Relaxed structures from a DFT study of these cases:
- rutile TiO2 with 1 Bi for Ti and 1 F for O in 16 formula units; lowest arrangement found, stress-free
- anatase TiO2 with 1 Bi for Ti and 1 F for O in 16 formula units; lowest arrangement found, stress-free
- α-PbO2-type TiO2 with 1 Bi for Ti and 1 F for O in 16 formula units; lowest arrangement found, stress-free

They can include metastable forms, forms that only their symmetry keeps from distorting, and reference structures, such as a clean host or a free molecule. Many lattices were held, and may come from another functional. Learned potentials proposed many of the starting structures, and made any amorphous part.

A crystal, started in the rutile structure (1 Bi, 1 F, 31 O and 15 Ti atoms), loosely relaxed in PBEsol with the lattice free:
48
Lattice="4.6902 4.6879 5.9796 4.702 4.6995 -5.9975 -4.5842 4.5935 -5.9885" pbc="T T T"
O 1.036 8.404 -10.555
O 1.607 10.772 -8.977
O 1.106 8.365 -7.791
Ti 2.36 6.928 -7.469
O 1.458 6.189 -5.997
O -1.445 7.711 -6.002
O 3.27 7.984 -6.022
Ti 4.616 9.27 -6.012
F 1.717 10.874 -6.016
O 3.813 5.623 -4.567
O 0.999 3.777 -4.513
O -0.854 5.504 -4.519
O 5.622 8.421 -4.531
O 3.894 10.281 -4.524
Ti 2.343 6.915 -4.443
O 1.096 8.364 -4.225
Ti 4.818 4.816 -3.066
O -1.348 3.254 -3.012
O 3.285 3.29 -2.962
Ti -0.058 4.568 -3.023
O 1.499 6.087 -3.006
O 3.352 7.946 -3.028
Ti 4.64 9.261 -3.002
O 1.6 10.765 -3.048
O 6.193 10.783 -3.013
O 3.773 5.7 -1.814
Ti 7.21 7.236 -1.64
Ti 2.251 2.321 -1.478
O 0.924 3.726 -1.5
O -0.804 5.585 -1.506
Ti 2.332 6.946 -1.478
O 1.026 8.389 -1.461
O 5.693 8.469 -1.518
O 3.84 10.196 -1.511
O 1.4 1.405 -0.018
Bi 4.649 4.662 -0.019
O 1.601 6.035 -0.008
O 3.382 7.855 -0.033
O 7.997 7.997 -0.024
Ti 4.643 9.233 -0.023
Ti 9.372 9.373 -0.02
Ti 2.249 2.319 1.45
Ti 2.318 6.929 1.544
Ti 7.204 7.229 1.594
O 3.773 5.69 1.775
O 3.279 3.284 2.93
Ti 4.81 4.808 3.035
O 3.798 5.613 4.527

A crystal, started in the rutile structure (1 Bi, 1 F, 31 O and 15 Ti atoms), loosely relaxed in PBEsol with the lattice free:
48
Lattice="4.6965 4.7004 6.0058 4.6788 4.6822 -5.9781 -4.5965 4.5821 -5.9918" pbc="T T T"
O 0.978 8.267 -10.555
O -1.354 7.742 -8.968
Ti 0.142 9.238 -9.049
O 1.533 10.629 -8.956
O 1.04 8.211 -7.792
Ti 2.55 11.672 -7.618
Ti -2.389 6.757 -7.47
Ti 2.45 6.933 -7.43
Ti 0.126 4.649 -6
O -3.234 5.869 -6.01
O 1.396 6.036 -6.024
O -1.504 7.576 -6.013
O 3.201 7.845 -5.984
Bi 0.009 9.105 -6.002
F 1.652 10.746 -5.993
O 3.356 12.452 -6
Ti 4.709 13.809 -5.976
O 3.765 5.491 -4.563
O 0.976 3.676 -4.526
O -0.883 5.397 -4.518
Ti -2.388 6.761 -4.543
O 5.585 8.308 -4.506
O 3.859 10.17 -4.513
Ti 2.473 6.962 -4.407
Ti 2.557 11.676 -4.373
O 1.039 8.226 -4.214
O -1.347 7.749 -3.053
O -1.386 3.121 -3.007
Ti 0.128 4.657 -3.015
O 1.445 5.954 -3.021
O 3.307 7.808 -2.994
Ti 4.815 9.348 -2.979
O 1.544 10.641 -3.04
O 6.13 10.648 -3.008
Ti 0.161 9.258 -2.945
O 3.71 5.554 -1.801
O 0.9 3.62 -1.513
O -0.827 5.48 -1.504
O 1.001 8.283 -1.452
O 5.665 8.368 -1.492
O 3.807 10.092 -1.501
Ti 2.436 6.968 -1.441
Ti 0.127 4.676 -0.01
O 1.533 5.916 -0.032
O 3.346 7.716 0.007
Ti 2.463 6.99 1.588
O 3.724 5.553 1.778
O 3.78 5.514 4.539

A crystal, started in the rutile structure (1 Bi, 1 F, 31 O and 15 Ti atoms), loosely relaxed in PBEsol with the lattice free:
48
Lattice="4.5985 4.5972 5.9743 4.5953 4.5982 -5.9726 -4.6889 4.6887 -5.975" pbc="T T T"
O 0.809 8.383 -10.494
O -1.466 7.846 -8.957
O 1.354 10.669 -8.959
Ti 0.004 9.177 -8.922
Ti 2.337 6.864 -7.467
O 0.878 8.326 -7.468
O 1.345 6.031 -6.023
O -1.47 7.846 -5.977
O 3.173 7.871 -6.026
Ti 0.033 9.229 -5.989
Ti 4.425 9.356 -6.033
O 1.355 10.669 -5.986
Ti 4.575 4.588 -5.915
O 0.897 3.71 -4.483
O 3.691 5.507 -4.476
O -0.955 5.56 -4.481
Ti -2.251 6.852 -4.466
Ti 2.345 6.875 -4.55
F 5.494 8.305 -4.48
O 3.618 10.181 -4.48
Ti 2.214 11.59 -4.452
O 0.817 8.39 -4.447
O 1.291 5.967 -3.278
O 3.256 7.919 -3.279
Ti 0.001 4.587 -2.994
O -1.424 3.259 -2.944
Ti 4.446 9.373 -2.921
O 5.927 10.626 -2.939
O 0.913 3.81 -1.488
O 3.841 5.354 -1.495
O -0.878 5.615 -1.507
Bi 2.265 6.936 -1.496
Ti 6.827 6.99 -1.515
O 5.39 8.291 -1.498
O 0.683 8.523 -1.496
O 3.584 10.085 -1.481
Ti 2.231 2.38 -1.43
O 1.39 1.453 0.004
O 7.75 7.817 -0.017
Ti 4.613 9.203 0.02
O 1.286 5.945 0.289
O 3.234 7.911 0.287
O 3.699 5.507 1.478
Ti 2.329 6.855 1.561
Ti 4.616 4.623 2.947
O 3.152 3.213 2.983
O 5.983 6.048 2.994
O 3.647 5.556 4.474

A crystal, started in the rutile structure (1 Bi, 1 F, 31 O and 15 Ti atoms), loosely relaxed in PBEsol with the lattice free:
48
Lattice="4.5795 4.6033 5.9934 4.5976 4.5845 -5.9928 -4.6827 4.6877 -5.9789" pbc="T T T"
O 0.815 8.362 -10.463
Ti -0.05 9.31 -8.962
Bi 2.304 6.858 -7.488
O 0.705 8.455 -7.48
O -3.263 6.051 -5.987
Ti -0.053 9.315 -6
O 3.122 12.429 -5.986
Ti 4.569 4.629 -5.864
Ti -0.134 4.699 -5.889
Ti 4.466 9.305 -5.894
O 1.302 5.96 -5.692
O 3.213 7.864 -5.695
O 0.892 3.686 -4.51
O -0.97 5.541 -4.479
O 3.694 5.47 -4.508
O 5.485 8.285 -4.506
O 0.804 8.372 -4.504
O 3.622 10.138 -4.479
Ti 2.176 6.993 -4.41
O -1.372 3.281 -3.29
O 5.88 10.55 -3.293
O 3.16 3.196 -2.991
O 5.962 6 -2.988
O -1.469 7.836 -2.988
O 1.324 10.647 -2.988
Ti -0.103 4.696 -2.923
O 1.332 6.023 -2.928
O 3.15 7.835 -2.927
Ti 4.469 9.275 -2.927
Ti 2.199 2.388 -1.498
O 0.803 3.649 -1.518
O -1.01 5.45 -1.478
O 3.661 5.505 -1.507
Ti 2.351 6.816 -1.484
Ti 6.823 7.021 -1.5
F 0.895 8.282 -1.495
O 5.531 8.376 -1.519
O 3.718 10.18 -1.478
O 1.335 6.028 -0.064
O 3.146 7.831 -0.066
O 3.153 3.203 -0.019
O 5.956 6.007 -0.024
Ti 2.173 6.997 1.43
Ti 2.21 2.409 1.476
O 3.685 5.48 1.501
Ti 6.798 7.001 1.52
Ti 4.556 4.644 2.864
O 3.857 5.295 4.488

A crystal, started in the rutile structure (1 Bi, 1 F, 31 O and 15 Ti atoms), loosely relaxed in PBEsol with the lattice free:
48
Lattice="4.6003 4.5718 5.988 4.5744 4.5974 -5.9877 -4.7208 4.7178 -6.0082" pbc="T T T"
O 0.801 8.368 -10.479
O 1.225 10.637 -9.315
O -1.519 7.921 -8.942
Ti -2.345 6.938 -7.51
Ti 2.105 7.066 -7.502
O 0.858 8.451 -7.489
Bi 2.222 11.543 -7.536
O -3.318 6.094 -6.067
O -1.503 7.912 -6.068
Ti 4.521 4.678 -6.046
O 1.296 6.085 -5.996
O 3.138 7.82 -5.986
Ti 4.495 9.234 -5.941
O 1.23 10.618 -5.723
O 3.145 12.537 -5.724
O 0.847 3.747 -4.521
O 3.664 5.51 -4.508
F -0.975 5.573 -4.522
Ti 2.103 7.037 -4.503
O 5.42 8.347 -4.474
O 0.821 8.36 -4.49
O 3.623 10.145 -4.504
O -1.448 7.943 -3.327
Ti 4.502 4.669 -3.087
O -1.415 3.226 -2.994
O 1.373 6.008 -2.995
O 3.096 7.872 -2.984
Ti 4.424 9.294 -2.99
O 1.275 10.68 -2.954
O 5.9 10.673 -2.984
Ti 0.136 4.439 -2.868
O 0.93 3.656 -1.456
O -0.785 5.387 -1.512
O 3.778 5.549 -1.512
Ti 2.1 7.036 -1.5
O 0.737 8.303 -1.501
O 5.334 8.433 -1.507
O 3.602 10.164 -1.498
Ti 4.518 4.647 -0.06
O 1.378 6.031 -0.001
O 3.111 7.874 -0.009
Ti 4.571 9.168 -0.041
Ti 2.164 2.432 1.408
O 3.686 5.505 1.48
Ti 6.878 6.891 1.548
Ti 2.134 7.043 1.493
Ti 4.526 4.667 2.9
O 3.646 5.393 4.476

A crystal, started in the rutile structure (1 Bi, 1 F, 31 O and 15 Ti atoms), relaxed in PBEsol with the lattice free:
48
Lattice="4.5912 4.5848 5.989 4.5822 4.594 -5.9891 -4.7067 4.7095 -5.9963" pbc="T T T"
O 0.894 8.446 -10.46
O -1.457 7.896 -9.039
O 1.275 10.61 -8.673
Ti -2.269 6.896 -7.556
Ti 2.175 7.069 -7.489
O 0.865 8.357 -7.467
Ti 2.32 11.484 -7.401
O -3.308 6.024 -6.279
O -1.394 7.931 -6.276
Ti 0.039 4.65 -5.962
Ti 4.536 4.664 -6.026
O 1.401 6.023 -5.967
O 3.136 7.871 -5.963
O 1.323 10.673 -5.913
O 3.132 12.48 -5.913
O 0.928 3.701 -4.478
O -0.808 5.424 -4.476
O 3.815 5.553 -4.483
Ti 2.179 7.091 -4.478
O 0.783 8.32 -4.471
O 5.306 8.491 -4.478
F 3.584 10.217 -4.477
O -1.399 3.215 -2.985
Ti 0.042 4.647 -2.994
Ti 4.547 4.652 -3.002
O 1.404 6.02 -2.986
O 3.138 7.868 -2.99
O 1.321 10.67 -3.05
O 5.931 10.663 -2.99
Ti 4.649 9.178 -2.856
O -1.386 7.93 -2.687
O 0.904 3.725 -1.472
O -0.898 5.522 -1.496
O 3.713 5.498 -1.487
Ti 2.178 7.064 -1.469
O 0.867 8.35 -1.478
O 5.491 8.314 -1.494
O 3.688 10.113 -1.47
Ti 0.064 4.587 -0.11
Ti 4.553 4.67 -0.038
O 1.345 6.072 0.025
O 3.189 7.803 0.02
Bi 2.31 2.308 1.515
O 3.666 5.391 1.506
Ti 6.831 6.967 1.509
Ti 2.163 7.065 1.51
Ti 4.564 4.66 2.987
O 3.716 5.493 4.502

A crystal, started in the rutile structure (BiTi15O31F), relaxed in r2SCAN+rVV10 with the lattice free:
{"group": "Fmm2", "cell": {"a": 12.02, "b": 12.956, "c": 13.253}, "sites": [["Bi", "4a", 0, 0, 0.6212], ["F", "4a", 0, 0, 0.9733], ["O", "4a", 0, 0, 0.2682], ["O", "4a", 0, 0, 0.4522], ["O", "4a", 0, 0, 0.7902], ["O", "8b", 0.25, 0.25, 0.019], ["O", "8b", 0.25, 0.25, 0.2168], ["O", "8c", 0, 0.2415, 0.7139], ["O", "8c", 0, 0.2431, 0.5218], ["O", "8d", 0.2489, 0, 0.4628], ["O", "8d", 0.249, 0, 0.7709], ["O", "16e", 0.1196, 0.0986, 0.1176], ["O", "16e", 0.1241, 0.152, 0.8728], ["O", "16e", 0.1246, 0.1526, 0.3664], ["O", "16e", 0.1494, 0.1042, 0.6168], ["Ti", "4a", 0, 0, 0.1285], ["Ti", "8b", 0.25, 0.25, 0.38], ["Ti", "8c", 0, 0.2491, 0.8812], ["Ti", "8d", 0.1241, 0, 0.3662], ["Ti", "8d", 0.135, 0, 0.862], ["Ti", "8d", 0.2436, 0, 0.109], ["Ti", "16e", 0.1264, 0.2496, 0.1269]]}

A crystal, started in the rutile structure (BiTi15O31F), relaxed in LDA with the lattice free:
{"group": "Fmm2", "cell": {"a": 11.892, "b": 12.876, "c": 13.12}, "sites": [["Bi", "4a", 0, 0, 0.6216], ["F", "4a", 0, 0, 0.9731], ["O", "4a", 0, 0, 0.2682], ["O", "4a", 0, 0, 0.4527], ["O", "4a", 0, 0, 0.7904], ["O", "8b", 0.25, 0.25, 0.0193], ["O", "8b", 0.25, 0.25, 0.2177], ["O", "8c", 0, 0.2419, 0.7152], ["O", "8c", 0, 0.2432, 0.5223], ["O", "8d", 0.2487, 0, 0.4631], ["O", "8d", 0.2493, 0, 0.7704], ["O", "16e", 0.1195, 0.0988, 0.1174], ["O", "16e", 0.1241, 0.1519, 0.8728], ["O", "16e", 0.1244, 0.1525, 0.3664], ["O", "16e", 0.1497, 0.1045, 0.6172], ["Ti", "4a", 0, 0, 0.128], ["Ti", "8b", 0.25, 0.25, 0.3785], ["Ti", "8c", 0, 0.2491, 0.8793], ["Ti", "8d", 0.1241, 0, 0.3663], ["Ti", "8d", 0.1352, 0, 0.8627], ["Ti", "8d", 0.2431, 0, 0.1102], ["Ti", "16e", 0.1261, 0.2495, 0.1261]]}

A crystal, started in the columbite structure (1 Bi, 1 F, 31 O and 15 Ti atoms), loosely relaxed in PBEsol with the lattice free:
48
Lattice="4.5817 5.5338 0.0267 4.6249 -5.5695 0.0328 -0.0642 0.0055 -9.8544" pbc="T T T"
O 3.525 -0.678 -9.454
O 3.325 -3.436 -9.424
O 3.347 2.12 -9.389
O 8.134 -0.69 -9.337
Ti 4.561 -4.551 -8.589
Ti 6.837 -1.805 -8.555
Ti 4.546 0.946 -8.572
Ti 2.338 -1.776 -8.524
O 1.021 -0.664 -7.856
O 5.841 -3.449 -7.768
O 5.789 2.117 -7.784
O 5.62 -0.683 -7.704
O 3.333 -2.097 -6.978
O 3.542 0.635 -6.979
O 8.113 0.652 -6.956
O 3.28 3.419 -6.988
Ti 6.798 1.741 -6.178
Ti 2.341 1.806 -6.195
Ti 4.571 4.534 -6.203
Ti 4.627 -1.046 -6.047
O 1.14 0.565 -5.558
O 5.598 0.583 -5.295
O 5.72 3.425 -5.306
O 5.791 -2.227 -5.19
O 3.118 -3.295 -4.685
O 8.107 -0.779 -4.573
O 3.541 -0.671 -4.472
O 3.338 2.05 -4.505
Bi 4.664 -4.492 -3.725
Ti 2.254 -1.84 -3.722
Ti 4.56 0.935 -3.659
Ti 6.96 -1.837 -3.573
O 5.683 -0.683 -2.816
O 5.866 2.034 -2.789
O 1.106 -0.76 -2.74
O 6.135 -3.306 -2.637
O 3.425 -2.224 -2.096
O 3.596 0.606 -2.012
O 3.468 3.474 -1.998
F 7.986 0.501 -1.745
Ti 4.633 -1.066 -1.233
Ti 2.391 1.772 -1.136
Ti 6.753 1.889 -1.093
Ti 4.652 4.514 -1.078
O 1.045 0.67 -0.414
O 5.905 -2.11 -0.318
O 5.654 0.634 -0.345
O 5.887 3.382 -0.313

A crystal, started in the columbite structure (1 Bi, 1 F, 31 O and 15 Ti atoms), loosely relaxed in PBEsol with the lattice free:
48
Lattice="4.6096 5.5519 0.0273 4.5749 -5.5232 0.0395 -0.0722 0.0109 -9.8873" pbc="T T T"
O 3.236 -3.409 -9.46
O 3.494 -0.622 -9.478
O 3.239 2.103 -9.5
O 8.033 -0.664 -9.437
Ti 6.656 -1.733 -8.808
Ti 4.549 -4.516 -8.653
Ti 2.278 -1.778 -8.652
Ti 4.497 1.055 -8.581
O 1.099 -0.535 -8.037
O 5.689 -3.39 -7.776
O 5.559 -0.611 -7.806
O 5.723 2.216 -7.688
F 3.118 3.24 -7.27
O 3.279 -2.037 -6.983
O 3.488 0.691 -6.976
O 8.053 0.783 -7.046
Ti 4.552 -0.948 -6.145
Ti 2.171 1.78 -6.127
Ti 6.888 1.855 -6.11
Bi 4.584 4.507 -6.105
O 5.869 -2.061 -5.35
O 5.634 0.664 -5.322
O 1.073 0.685 -5.233
O 6.053 3.295 -5.097
O 3.378 2.188 -4.62
O 3.428 -3.441 -4.491
O 3.567 -0.626 -4.513
O 8.008 -0.534 -4.199
Ti 4.647 1.038 -3.724
Ti 2.363 -1.768 -3.61
Ti 6.844 -1.791 -3.607
Ti 4.506 -4.536 -3.527
O 5.85 -3.416 -2.814
O 1.048 -0.685 -2.83
O 5.595 -0.633 -2.836
O 5.859 2.083 -2.787
O 3.549 0.658 -2.091
O 3.367 -2.123 -1.999
O 3.347 3.415 -2.038
O 8.138 0.69 -1.909
Ti 2.29 1.765 -1.253
Ti 4.514 -0.88 -1.248
Ti 4.596 4.534 -1.198
Ti 6.852 1.812 -1.119
O 1.034 0.665 -0.461
O 5.781 -2.11 -0.434
O 5.853 3.432 -0.363
O 5.629 0.674 -0.318

A crystal, started in the columbite structure (1 Bi, 1 F, 31 O and 15 Ti atoms), loosely relaxed in PBEsol with the lattice free:
48
Lattice="4.5928 5.5381 0.0427 4.6088 -5.5514 0.0307 -0.0792 -0.0108 -9.8837" pbc="T T T"
O 3.248 -3.446 -9.454
F 3.271 2.028 -9.492
O 3.517 -0.665 -9.44
O 8.043 -0.731 -9.427
Ti 4.551 -4.566 -8.664
Ti 2.287 -1.804 -8.658
Ti 6.702 -1.773 -8.635
Ti 4.659 0.901 -8.469
O 1.096 -0.563 -8.056
O 5.69 -3.439 -7.805
O 5.573 -0.604 -7.73
O 5.743 2.158 -7.66
O 3.082 3.224 -7.23
O 3.289 -2.068 -6.956
O 8.049 0.729 -7.029
O 3.49 0.629 -6.943
Ti 2.227 1.811 -6.179
Bi 4.555 4.44 -6.155
Ti 4.496 -0.988 -6.031
Ti 6.918 1.799 -6.024
O 5.844 -2.079 -5.288
O 5.622 0.64 -5.267
O 1.057 0.73 -5.236
O 6.041 3.256 -5.072
O 3.371 2.18 -4.584
O 3.441 -3.456 -4.48
O 3.547 -0.636 -4.45
O 8.019 -0.571 -4.219
Ti 4.597 1.039 -3.674
Ti 4.543 -4.625 -3.626
Ti 2.311 -1.812 -3.566
Ti 6.83 -1.803 -3.619
O 5.857 -3.452 -2.825
O 1.04 -0.691 -2.823
O 5.613 -0.659 -2.794
O 5.859 2.073 -2.752
O 3.379 -2.14 -1.97
O 3.55 0.654 -2.048
O 3.322 3.399 -2.01
O 8.151 0.654 -1.911
Ti 2.222 1.777 -1.341
Ti 4.591 -0.957 -1.188
Ti 4.573 4.515 -1.158
Ti 6.908 1.774 -1.127
O 1.032 0.675 -0.462
O 5.837 -2.154 -0.384
O 5.642 0.657 -0.273
O 5.836 3.415 -0.335

A crystal, started in the columbite structure (1 Bi, 1 F, 31 O and 15 Ti atoms), loosely relaxed in PBEsol with the lattice free:
48
Lattice="4.5833 5.5381 -0.0247 4.6081 -5.5586 -0.0133 0.041 0.0101 -9.8786" pbc="T T T"
O 3.374 -3.42 -9.507
O 3.616 -0.698 -9.538
O 8.217 -0.664 -9.518
O 3.407 2.086 -9.516
Ti 4.759 1.009 -8.799
Ti 4.566 -4.573 -8.659
Ti 6.918 -1.798 -8.736
Ti 2.358 -1.736 -8.622
O 5.77 -3.331 -8.079
O 5.773 -0.665 -7.86
O 5.903 2.133 -7.852
O 1.143 -0.585 -7.728
O 3.758 0.494 -7.252
O 3.393 3.524 -7.115
O 3.397 -2.119 -7.008
O 8.178 0.693 -7.032
Ti 4.564 -0.85 -6.306
Bi 2.326 1.688 -6.203
Ti 6.911 1.798 -6.184
Ti 4.573 4.576 -6.152
O 5.642 0.684 -5.379
O 5.849 3.408 -5.378
F 5.782 -2.012 -5.245
O 0.831 0.489 -5.15
O 3.5 -0.592 -4.66
O 3.348 -3.414 -4.54
O 8.035 -0.719 -4.542
O 3.467 2.204 -4.301
Ti 2.279 -1.76 -3.742
Ti 4.645 0.954 -3.686
Ti 4.546 -4.566 -3.642
Ti 7.008 -1.815 -3.517
O 5.869 -3.463 -2.885
O 5.626 -0.682 -2.891
O 5.876 2.116 -2.889
O 1.046 -0.697 -2.829
O 3.349 -2.129 -2.126
O 3.555 0.634 -2.07
O 8.116 0.616 -2.061
O 3.367 3.439 -1.978
Ti 4.601 -1.021 -1.279
Ti 6.933 1.815 -1.293
Ti 2.309 1.738 -1.226
Ti 4.668 4.582 -1.183
O 5.876 -2.125 -0.506
O 5.688 0.625 -0.487
O 1.052 0.637 -0.411
O 5.858 3.422 -0.38

A crystal, started in the columbite structure (1 Bi, 1 F, 31 O and 15 Ti atoms), loosely relaxed in PBEsol with the lattice free:
48
Lattice="4.5903 5.5372 0.0219 4.611 -5.5544 0.0316 -0.0578 0.0087 -9.8794" pbc="T T T"
O 8.112 -0.662 -9.469
O 3.308 2.17 -9.479
O 3.336 -3.389 -9.395
O 3.547 -0.638 -9.348
Ti 6.998 -1.895 -8.689
Ti 4.516 1.053 -8.652
Ti 4.57 -4.579 -8.599
Ti 2.252 -1.755 -8.611
F 5.624 -0.682 -7.85
O 5.783 -3.399 -7.828
O 0.992 -0.644 -7.764
O 5.786 2.118 -7.793
O 3.265 -2.098 -6.99
O 3.495 0.693 -7.027
O 8.118 0.657 -6.986
O 3.27 3.49 -7.048
Ti 2.177 1.798 -6.238
Ti 6.877 1.782 -6.19
Ti 4.47 -0.977 -6.098
Ti 4.571 4.528 -6.111
O 5.691 0.541 -5.584
O 0.967 0.631 -5.36
O 5.698 -2.1 -5.343
O 5.737 3.358 -5.214
O 3.075 2.287 -4.722
O 3.453 -0.74 -4.589
O 3.283 -3.48 -4.509
O 8.105 -0.646 -4.488
Ti 4.534 -4.586 -3.707
Ti 6.831 -1.81 -3.726
Bi 4.57 1.095 -3.658
Ti 2.281 -1.846 -3.59
O 5.834 -3.48 -2.86
O 1.043 -0.641 -2.87
O 5.679 -0.74 -2.736
O 6.04 2.289 -2.599
O 3.379 3.368 -2.146
O 3.452 -2.096 -2.003
O 8.167 0.622 -2.005
O 3.429 0.572 -1.782
Ti 2.187 1.801 -1.277
Ti 4.61 4.511 -1.262
Ti 4.616 -0.977 -1.134
Ti 7.008 1.777 -1.095
O 1.016 0.669 -0.384
O 5.891 -2.118 -0.347
O 5.678 0.68 -0.314
O 5.867 3.486 -0.313

A crystal, started in the columbite structure (1 Bi, 1 F, 31 O and 15 Ti atoms), relaxed in PBEsol with the lattice free:
48
Lattice="4.5917 5.5332 0.0397 4.6081 -5.5468 0.0311 -0.0764 -0.0077 -9.8937" pbc="T T T"
O 3.347 -3.35 -9.547
O 8.106 -0.658 -9.403
F 3.465 2.083 -9.374
O 3.373 -0.544 -9.21
Ti 4.575 -4.511 -8.657
Ti 2.211 -1.803 -8.622
Ti 6.905 -1.788 -8.486
Ti 4.669 0.839 -8.46
O 0.971 -0.646 -7.811
O 5.829 2.1 -7.753
O 5.847 -3.475 -7.744
O 5.608 -0.682 -7.746
O 3.303 -2.119 -6.979
O 8.107 0.655 -7.002
O 3.335 3.398 -6.954
O 3.521 0.652 -6.902
Ti 4.586 4.577 -6.174
Ti 4.495 -1.034 -6.055
Ti 2.252 1.77 -6.133
Ti 6.866 1.761 -6.142
O 5.587 0.657 -5.371
O 5.813 -2.138 -5.316
O 0.992 0.649 -5.314
O 5.766 3.4 -5.342
O 3.289 -3.475 -4.56
O 3.475 -0.696 -4.517
O 8.138 -0.646 -4.506
O 3.273 2.104 -4.527
Ti 4.479 -4.592 -3.7
Ti 2.137 -1.803 -3.725
Ti 6.91 -1.796 -3.712
Ti 4.567 0.982 -3.727
O 5.721 -0.573 -3.092
O 0.973 -0.635 -2.874
O 5.748 -3.382 -2.778
O 5.714 2.097 -2.845
O 3.108 -2.263 -2.228
O 3.495 0.722 -2.119
O 8.099 0.639 -2.004
O 3.295 3.456 -2.049
Ti 2.206 1.809 -1.349
Bi 4.618 -1.078 -1.183
Ti 6.867 1.829 -1.217
Ti 4.562 4.561 -1.174
O 1.032 0.649 -0.419
O 5.843 3.472 -0.342
O 5.7 0.746 -0.229
O 6.164 -2.343 -0.144

A crystal, started in the columbite structure (1 Bi, 1 F, 31 O and 15 Ti atoms), loosely relaxed in r2SCAN+rVV10 with the lattice free:
48
Lattice="4.5899 5.5325 0.0392 4.6057 -5.5456 0.0316 -0.0763 -0.0067 -9.903" pbc="T T T"
O 3.349 -3.342 -9.558
O 8.101 -0.652 -9.413
F 3.468 2.09 -9.393
O 3.364 -0.535 -9.229
Ti 4.572 -4.508 -8.664
Ti 2.212 -1.795 -8.629
Ti 6.904 -1.786 -8.498
Ti 4.668 0.841 -8.474
O 5.606 -0.678 -7.755
O 0.974 -0.641 -7.812
O 5.821 2.102 -7.76
O 5.844 -3.471 -7.748
O 3.305 -2.124 -6.99
O 8.099 0.651 -7.009
O 3.337 3.394 -6.964
O 3.517 0.648 -6.913
Ti 4.581 4.575 -6.178
Ti 4.494 -1.035 -6.063
Ti 2.253 1.768 -6.14
Ti 6.862 1.76 -6.147
O 5.587 0.653 -5.374
O 5.807 -2.139 -5.317
O 0.996 0.646 -5.316
O 5.76 3.396 -5.346
O 3.29 -3.469 -4.568
O 3.474 -0.691 -4.523
O 8.131 -0.641 -4.511
O 3.275 2.108 -4.531
Ti 4.481 -4.583 -3.699
Ti 2.135 -1.801 -3.729
Ti 6.905 -1.791 -3.714
Ti 4.563 0.98 -3.73
O 5.723 -0.568 -3.085
O 0.976 -0.628 -2.875
O 5.745 -3.374 -2.773
O 5.704 2.102 -2.848
O 3.106 -2.266 -2.237
O 3.491 0.714 -2.117
O 8.093 0.638 -2.008
O 3.297 3.452 -2.05
Ti 2.213 1.806 -1.342
Bi 4.613 -1.089 -1.186
Ti 6.858 1.827 -1.219
Ti 4.56 4.562 -1.177
O 1.038 0.646 -0.415
O 5.837 3.466 -0.343
O 5.698 0.737 -0.233
O 6.159 -2.344 -0.137

A crystal, started in the columbite structure (1 Bi, 1 F, 31 O and 15 Ti atoms), loosely relaxed in LDA with the lattice free:
48
Lattice="4.5557 5.4749 0.041 4.5714 -5.4879 0.0315 -0.0782 -0.0084 -9.8211" pbc="T T T"
O 3.318 -3.309 -9.48
O 8.043 -0.646 -9.329
F 3.434 2.07 -9.315
O 3.343 -0.529 -9.143
Ti 4.534 -4.468 -8.595
Ti 2.188 -1.794 -8.56
Ti 6.852 -1.773 -8.417
Ti 4.618 0.825 -8.4
O 0.959 -0.634 -7.759
O 5.804 -3.435 -7.686
O 5.562 -0.675 -7.682
O 5.779 2.083 -7.698
O 3.275 -2.099 -6.933
O 8.043 0.645 -6.947
O 3.31 3.355 -6.897
O 3.492 0.639 -6.847
Ti 2.232 1.759 -6.087
Ti 6.806 1.752 -6.096
Ti 4.545 4.543 -6.125
Ti 4.461 -1.019 -6.013
O 5.767 -2.119 -5.274
O 0.981 0.64 -5.274
O 5.539 0.644 -5.333
O 5.72 3.359 -5.308
O 3.257 -3.431 -4.527
O 3.447 -0.681 -4.481
O 8.072 -0.638 -4.468
O 3.246 2.083 -4.489
Ti 4.447 -4.541 -3.663
Ti 2.121 -1.791 -3.705
Ti 6.856 -1.788 -3.68
Ti 4.53 0.96 -3.7
O 5.673 -0.566 -3.065
O 0.963 -0.623 -2.856
O 5.704 -3.342 -2.752
O 5.667 2.08 -2.82
O 3.088 -2.242 -2.218
O 3.472 0.707 -2.1
O 8.036 0.627 -1.983
O 3.268 3.414 -2.029
Ti 2.202 1.79 -1.329
Bi 4.581 -1.079 -1.17
Ti 6.799 1.813 -1.209
Ti 4.525 4.522 -1.169
O 1.026 0.638 -0.418
O 5.8 3.431 -0.343
O 5.653 0.732 -0.224
O 6.116 -2.318 -0.136
